Computed values

crystal, symmetry, case, functional, remark, result
AsClSe, -, "neutral missing Cl atom (v_Cl) in a sheet, 36-atom cell", HSE06, doubtful, ionization potential 4.83 eV
ordered In₀.₈Ga₀.₂As₀.₂Sb₀.₈, "R3m, rhombohedral", "(112̄0) facet, 6.7 Å film", HSE06, doubtful: it includes the strain energy of another functional's geometry, surface formation energy 0.46 J m-2
ordered InAl₀.₅Ga₂.₅BP₅, "Cm, monoclinic", -, HSE06, -, calculated band gap 0.89 eV
AsSSe₆Sn₃Ti, "Cm, monoclinic", far pair, HISS, -, mean density of states in a window of roughly ±0.4 eV centred on EF 0.178 states/eV per atom
CaI₃Tl, "P2₁/m, monoclinic", "sheet, 1 layer", rVV10, -, electron effective mass m* 1.21 m0
CoFe₂MnPt₂, "P4mm, tetragonal", -, PBEsol+SOC, doubtful, mean density of states in a window of roughly ±0.2 eV centred on EF 1.164 states/eV per atom; highest spin magnetic moment among all atomic sites 2.730 Bohr magnetons; magnitude of the largest atomic orbital magnetic moment 0.059 Bohr magnetons
ordered Ga₁.₅Al₀.₅Se₀.₅Te₂.₅, "Cm, monoclinic", "Bi dopant on a Te site (Bi_Te) (site 2 of 5), 1 in 15", SCAN+rVV10, doubtful: it includes the strain energy of another functional's geometry, substitutional energy 1.15 eV
Al₃Nb₂Rh, "P6₃/mmc, hexagonal", "neutral Nb on the Al site (Nb_Al), 36-atom cell", PBEsol, -, mean density of states in a window of roughly ±0.4 eV centred on EF 0.565 states/eV per atom